zirconium platinum cobalt germanide ZrPtCo5Ge6 (Cmm2, No. 35)
functional: SCAN
calculated band gap: 0.00 eV

NaYAsBr (R3m), +2% biaxial strain in the (0001) plane
functional: WC
calculated band gap: 2.07 eV